Calculated properties

PBEsol gives Cd3HgS3Se in Pm, No. 6 (+1.5% uniaxial strain along [001]) a volume of 25.9 Å³ per atom.

PBE gives Co2PtSi6 in Immm, No. 71 (-2.25% biaxial strain in the (100) plane) a density of states within about 0.2 eV of the Fermi level of 0.278 states/eV per atom.

In the lab, ZrO2 (tetragonal, P42/nmc) shows a smallest direct gap of 5.87 eV (film, nanostructure, 5 nm layers in Al2O3 nanolaminate, Al2O3 absorption subtracted, optical transmission and reflection). GLLB-SC predicts that t-ZrO2 (+3% uniaxial strain along [110]) has a theoretical smallest direct gap of 6.950 eV.

When FeCr2S4 (spinel, Fd-3m) at ambient pressure is measured, the saturation moment per atom is 0.227 μB. PBE predicts that FeCr2S4 in Fd-3m, No. 227 (at 5 GPa) has a magnetic moment of 0.29 μB per atom.

PBEsol gives Ru3PtNi3Ge4 in P3m1 (-1.5% biaxial strain in the (0001) plane) a density of states within about 0.4 eV of the Fermi level of 0.708 states/eV per atom, an energy relative to the unstrained cell of 6.804 meV/atom and a mean in-plane stress, positive in tension of -5.057 GPa.

PBEsol predicts that Cd2ZnTe3 in I-4m2, No. 119 (at 2 GPa) has a lattice constant a of 4.425 Å, a lattice constant c of 18.86 Å, a density of 6.054 g/cm³, a mean distance to the nearest neighbour of 2.691 Å, a shortest distance from Te to its first shell of neighbours of 2.621 Å and a longest distance from Te to its first shell of neighbours of 2.765 Å.

PBEsol predicts that ordered Zr0.25Hf0.75O2 in P2/m, No. 10 has a hole mass (harmonic mean over directions) of 1.944 m_e.

PBEsol gives HfSi in Cmmm (started as Amm2) a density of states within about 0.4 eV of the Fermi level of 0.494 states/eV per atom.